Simulation summary

Ca-Mg-Y compound Ca5Mg4Y [P4/mmm, #123], (101) slab, 7.6 Å thick film by DFT-PBEsol (remark: doubtful: the cells may differ in a second way, such as a distortion that only some of them made, so their differences needn't come from the stated change) → work function Φ 2.9 eV
magnesium lead tin selenide MgPbSn4Se6 [P2/m, #10], neutral selenium vacancy (site 4 of 4), 24-atom supercell by optB88-vdW → calculated ε(lowest unoccupied) − ε(highest occupied) 0.196 eV